Calculated properties

Crystal  Space group  System  Functional  Mean atomic volume [A^3/atom]
Os-Al compound Os$_{2}$Al$_{3}$  I4/mmm, #139  -  r2SCAN meta-GGA  13.7
neodymium tungsten nitride (NdWN$_{3}$)  R3c, #161  -  MS2  12.4
B1 Ge15 Rh16  Pm, #6  -  r2SCAN meta-GGA  15.0
Ge6 Nb5 Sb5 Te1 Ti1  P4mm, #99  -  r2SCAN meta-GGA  19.2
rubidium scandium aluminum fluoride (Rb$_{3}$Sc$_{2}$AlF$_{12}$)  P$\bar{1}$, #2  spin polarization neglected  r2SCAN meta-GGA  15.8
inverse Heusler Fe$_{2}$NiSi  -  -  r2SCAN meta-GGA  11.1
Mn-Ni-Bi compound Mn$_{4}$NiBi$_{3}$  P2/m, #10  -  r2SCAN meta-GGA  22.8
Zr2Sn  P-62m  -  r2SCAN meta-GGA  23.1